Simulation summary

Crystal  Functional  Remark  Migration barrier of the Cu vacancy (along [-111]) [eV]  Migration barrier of the Cu vacancy (along [2-57]) [eV]  Migration barrier of the Cu self-interstitial (along [-111]) [eV]  Migration barrier of the Cu self-interstitial (along [2-57]) [eV]
Cu self-diffusion along the Σ13 (431)[-111] symmetric tilt grain boundary in fcc Cu  r²SCAN  this method missed its lab check  0.95  0.95  1.00  1.00